Within optB88-vdW//r2SCAN+rVV10, the reaction N-H* + SiH(NMe2)3 → N-Si(NMe2)3* + H2 (SiH(NMe2)3 = tris(dimethylamino)silane) on amorphous Si3N4 with 4.3 NH2 and 4.3 NH per nm² (1.16 nm² cell) (remark: r2SCAN+rVV10 missed its lab check on barriers; its edge-sharing tetrahedra may be unusually reactive; one patch of a glass that a learned potential made; the slab has a lower form) is found to have a transition-state energy relative to the separated reactants of 0.95 eV.